Zr-Au compound Zr2Au in C2/m by r²SCAN → ρλ product along the least favorable axis 24.6 ×10⁻¹⁶ Ω m²
Mg-Hf-In compound MgHf2In5 in Pbam by r²SCAN → mean Bader charge on magnesium atoms 1.51 e, mean Bader charge on hafnium atoms 0.98 e, mean Bader charge on indium atoms -0.70 e